(11-20)-oriented trigonal ScY3C2Se2 surface (space group P3m1), 7.3 Å thick by r2SCAN meta-GGA => surface energy 1.30 J/m²
Nb2RhS6 (space group C2/m), sheet, 2 layers by WC => work function 6.02 eV